Calculated properties

- Cd2TeS(110) [I-42d, tetragonal]: r²SCAN+rVV10 surface energy γ 0.5 J m-2